First-principles data

## ZnInGaO₄ [No. 160], Nb on the Zn site, modeled as ordered, charge state q = +3
HSE06 results
remark: its small supercell probably lowers the symmetry
shortest Nb–O distance around Nb (×3): 1.86 Å
radial force constant kr between Nb and each of its 3 nearest O neighbours: 22.1 eV/Å²
distance between Nb and its 4th closest O neighbour: 1.88 Å
Nb–O stretching force constant for the 4th nearest O atom: 18.2 eV/Å²
distance between Nb and its 5th closest O neighbour: 2.33 Å
Nb–O stretching force constant for the 5th nearest O atom: -0.5 eV/Å²

## bixbyite In2O3 [Ia-3], Nb on In's site, C2-symmetric In site, charge +2
PBEsol results
shortest Nb–O distance around Nb (×2): 1.95 Å
radial force constant kr between Nb and each of its 2 nearest O neighbours: 9.8 eV/Å²
distance from Nb to each of its 3rd to 4th closest O neighbors: 1.96 Å
Nb–O stretching force constant for the 3rd to 4th nearest O atoms: 9.1 eV/Å²
interatomic distance r between Nb and its 5th–6th closest O atoms: 2.16 Å
bond-stretching force constant k between Nb and its 5th through 6th closest O atoms: 2.0 eV/Å²